[RPBE//rev-vdW-DF2] reaction Ir(acac)(CO)2(g) + [Al(N(CH3)2)3]2(g) → IrAl(s) + Al(N(CH3)2)2(acac)(g) + 2 HN(CH3)2(g) + 2 CH3NCH2(g) + 2 CO(g), acac: acetylacetonate (remark: this method missed its lab check, putting depositions too far uphill): ΔE_elec of reaction = 1.05 eV, free energy of reaction, ΔGr, at 200 °C and a partial pressure of 1 bar for each gas = -3.24 eV, free energy of reaction, ΔGr, at 300 °C and a partial pressure of 1 bar for each gas = -4.05 eV, free energy of reaction, ΔGr, at 400 °C and a partial pressure of 1 bar for each gas = -4.86 eV
[DLPNO-CCSD(T)/CBS//B3LYP-D4 plus ωB97M-V/SMD solvation] the aqueous reaction HF + Ge(OH)(GeH3)(SiH3)2 → GeF(OH)(GeH3)(SiH3) + SiH4, undissociated molecules at 1 mol/L in pure water, no explicit solvent (remark: checked against only a few measurements; the continuum hydrates HF too weakly): change in Gibbs energy on reaction at 25 °C = -48.9 kJ/mol
[LAK on r²SCAN geometries] low-density non-crystalline InGaZnO4 (mass density 5.53 g/cm³), In atom (neighbours O at 2.07, 2.17, 2.20, 2.24 and 2.32 Å; nearest metal Ga at 3.09 Å; 2.11 Å from the defect) at an O vacancy (charge +1; the missing O was bonded to 2 In and 2 Ga; nearest metals Ga at 1.9 Å, In at 2.1 Å, Ga at 2.5 Å, In at 2.6 Å and Ga at 3.4 Å) (remark: a learned potential made the glass; this form is never the stable one in HSE06): s-like net spin within the atom's PAW radius = 0.030 electrons, p contribution to the atom's net spin in its projector augmented-wave (PAW) sphere = 0.025 electrons, d component of the site-projected spin magnetisation (PAW sphere) = 0.010 electrons
[r²SCAN+rVV10] one Ar atom on free-standing monolayer h-BN with a triangular nine-atom hole (six B and three N) whose 9 rim atoms each carry one H, TS geometry for crossing the membrane: sheet distortion energy ΔE_dist = 0.06 eV, M_tot (spin) = 0.00 μB
[harmonic transition-state theory on r²SCAN+rVV10//rev-vdW-DF2] CH3CHCHCH2* → CH2CHCHCH2* + H* on Ir(211) (remark: the same calculation in rev-vdW-DF2 missed its lab check on barriers): 200 °C forward rate constant, log10(k/s⁻¹) = 10.0, 300 °C forward rate constant, log10(k/s⁻¹) = 10.5, 400 °C forward rate constant, log10(k/s⁻¹) = 10.8, log10 of the reverse rate coefficient in s⁻¹ per surface site at 300 °C, for unit coverages of the reacting species = 3.7
[RPBE] S segregated to the Σ75 (3 -4 0)/(2 -11 10) asymmetric grain boundary (52.2°) in fcc Cu, energetically lowest configuration sampled, 2.09 solute atoms per square nanometre (remark: not checked against measurements; the solute changed the boundary's structure): per-solute average segregation energy vs. the ground-state site in bulk Cu, negative if bound = -0.96 eV
[r²SCAN+rVV10] (0001) surface of β-Si3N4 bearing 6.0 NH2 and 6.0 NH per square nanometer, band of the symmetric C-H stretch of CH3 bonded to Si (2 modes per cell) at the reacting site after the step N-H* + SiMe3Cl → N-SiMe2Cl* + CH4, cell area 1.5 nm² (remark: the product may have lower forms): mean length of the bonds involved in the stretch = 1.094 Å, bond-projected interatomic force constant in Cartesian coordinates = 30.1 eV/Å²
[r²SCAN+rVV10] Rh_3 cluster on monolayer WS2, lowest-energy non-flat-lying structure: shortest Rh-Rh distance in the cluster = 2.50 Å, nearest-neighbour distance to surface S = 2.15 Å, overall charge state of the cluster from Bader charge analysis = 0.33 e, net Hirshfeld spin moment of the cluster = 2.7 μB, E_adh, frozen free-cluster reference (positive = bound) = 4.01 eV
[DFT (r2SCAN)] substitutional Cu on the Ta site in amorphous TaB2, avg. over sites (remark: not checked against measurements; a learned potential made the glass; some hops differ from the host atom's; sites were chosen for an easy hop of the host's atom): binding energy with an adjacent tantalum vacancy, positive when binding is favorable = 0.02 eV
[DFT (r2SCAN)] Rb5Cd2Tl11 (Amm2), r2SCAN structure, axes a < c < b: Sharvin conductance per unit area through the (111) plane = 0.202 ×10¹⁵ S/m²
[PBE0-D3(BJ)] the gas-phase reaction Ru(chd)(CO)3 → Ru(CO)3 + chd, chd: 1,3-cyclohexadiene: min. d(Ru-C) to the dissociating ligand, reactant structure = 2.178 Å, maximum Ru-C distance to the leaving ligand in the reactant = 2.203 Å, total Wiberg-Mayer bond order to the leaving ligand = 1.49, q_Bader(LG), reactant (LG = leaving group) = -0.25 e, bond snapping energy (electronic, unrelaxed fragments) = 530 kJ/mol
[HSE06 on r²SCAN+rVV10 geometries] 180° domain wall on the (31-40) plane in wurtzite ZnO, IDB*, kink density 1 per 3.5 cells, wall displacement via kink migration, εxx = εyy = +2% with z along the polar axis (remark: not checked against measurements; small changes of the gap are unreliable): calculated band gap (of a single domain, on the supercell's k-mesh) = 2.52 eV, calculated band gap (with the walls, on the supercell's k-mesh) = 2.52 eV, valence band maximum referenced to the monodomain VBM = 0.02 eV, conduction band edge energy referenced to the single-domain conduction band edge = 0.02 eV
[transition-state theory on rev-vdW-DF2//r²SCAN+rVV10] clean (001) surface of C54-TiSi2, MoO2Cl2 adsorbed on a full inhibitor layer of acetic acid (bound by AcOH → C2H3O2* + H*; 3.2 per nm²), less one molecule per cell,, 1.57 nm² supercell, gas pressure 10 Pa (remark: not checked against measurements; its electronic state is in doubt; the slab has a lower form; with estimated vibrations): log10 of the equilibrium fractional coverage of the molecular (non-dissociated) precursor state at 400 °C, ignoring its reactions = 0.0
[r²SCAN+rVV10] pseudomorphic Re/Al(110), 3-ML overlayer: surface work function = 4.50 eV, shortest distance between the first layer and substrate Al atoms = 2.67 Å, abs(ms) per atom in the topmost layer, Hirshfeld partitioning = 0.00 μB, d-band centre of the outermost atomic layer, referenced to the Fermi energy = -0.83 eV
[ωB97X-D3(BJ)] protolysis transition state (WCl6 + HN(CH3)2 → W(N(CH3)2)Cl5 + HCl, gas phase), singlet reaction channel: forming H–Cl bond length = 1.70 Å, H–Cl Mayer bond order (forming bond) = 0.46
[r²SCAN+rVV10] YF3(010) facet, top Y atom (originally bonded to 8 F) carrying 1 HCOO (the surface has 1 F fewer), 1.66 nm² surface cell: net Bader charge on the Y atom = 2.42 e, combined Bader charge of the ligands = -0.78 e, distance the Y atom is displaced outwards = 0.11 Å, shortest Y–surface bond length = 2.24 Å, residual coordination number of the Y atom to the surface = 8
[harmonic transition-state theory on RPBE//rev-vdW-DF2] dissociation of adsorbed TaCl5 into TaCl4* and Cl* on Al-terminated Al3Ta(110) (remark: the program warned about an electronic state): 200 °C forward rate constant, log10(k/s⁻¹) = 9.5, 300 °C forward rate constant, log10(k/s⁻¹) = 10.0, 400 °C forward rate constant, log10(k/s⁻¹) = 10.4, log10 of the reverse rate coefficient in s⁻¹ per surface site at 300 °C, for unit coverages of the reacting species = 1.3, base-10 logarithm of the reactive sticking coefficient at 300 °C = -0.2
[RPBE//rev-vdW-DF2] bond scission in MoOCl* yielding MoO* + Cl* on hexagonal MoSi2(10-11) terminated by Si atoms (remark: this method puts whole depositions too far uphill): ΔrE for separately adsorbed species = 0.32 eV
[transition-state theory on r²SCAN+rVV10] bare Ru(0001) surface, reaction RuO4 → RuO3* + O* at a full inhibitor layer of acetylacetone (enol) (bound by Hacac → C5H7O2* + ½ H2; 2.5 per nm²), less one molecule per cell,, 1.57 nm² supercell, gas pressure 10 Pa (remark: not checked against measurements; with estimated vibrations): log10 of the fraction of impinging molecules that react at 250 °C = 0.0
[hybrid DFT (HSE06)] rutile SnO2 (P42/mnm), Mg on Sn's site, charge -1, spin 1/2, about Cs symmetry, nucleus: Sn with 6 O at 2.01 to 2.08 Å, 4.66 Å from the atom with the most spin (remark: the isotropic part lacks core polarization): principal ¹¹⁹Sn hyperfine coupling constant of smallest magnitude = 16.7 MHz, ¹¹⁹Sn HFC tensor principal value (second largest in magnitude) = 16.7 MHz, A(¹¹⁹Sn) principal value (largest in magnitude) = 17.7 MHz
[HSE06 on r²SCAN geometries] lithium interstitial in hydrogenated SiCN glass, 21 at.% hydrogen, net charge +1, mean of the cells (remark: not checked against measurements; the glass is a bond-switching model; the guest binds to a flaw of the glass in some cells): migration barrier over 10 Å from the lowest-energy site = 1.38 eV
[r²SCAN+rVV10] a 3-atom Mo cluster on Si(100)-(2×1), with one F on each dimer atom, lowest form found, including any reaction with the surface (remark: this method missed its lab check; an atom lies within the surface; includes the cost of raising sunken adatoms to the surface; it reacts with the surface, and a lower structure may well be missing): −E_form per atom of the adsorbed cluster, relative to isolated adatoms (positive = stable) = 0.95 eV
[DFT (r2SCAN)] interstitial H atom in the vicinity of the a-Al2O3/a-In3GaZn2O8 interface, 5.3 Å deep in the amorphous In3GaZn2O8 measured from interface #1, number of bonds: 1 to O for charge +1 e, 1 to In and 1 to Zn for charge -1 e (remark: one site in one model; shallow levels aren't counted): equilibrium charge state over the entire bandgap of amorphous In3GaZn2O8 = 1 e
[DFT (r2SCAN)] tetragonal ScNi4As2 (P42/mnm), geometry optimized at the r²SCAN level: Fermi velocity averaged over the Fermi surface = 3.01 ×10⁵ m/s